Simulation summary

Crystal	System	Functional	Remark	Solution energy (against a free Al atom) [eV]
extra aluminum atom in compacted amorphous SiO₂	charge +2, Fermi level at mid-gap, mean over cells' lowest sites	DD-PBE0 on r2SCAN geometries	not checked against measurements; the glass is a bond-switching model	-1.96